| formula | space group | system | functional | theoretical band gap [eV] | expt. |
|---|---|---|---|---|---|
| Bi4S3SeTe2 | R3m | - | HSE06+D3(BJ) | 0.6 | - |
| half-Heusler NbRhSn | - | uniaxially strained by +1.5% along [111] | HSE | 1.3 | - |
| GaV5 | P2/m | - | HSE | 0.0 | - |
| 4H-ZnS | P63mc | at 7.5 GPa | DD-RSH-CAM | 4.3 | ZnS (4H, P63mc) at ambient pressure: band gap 3.85 eV |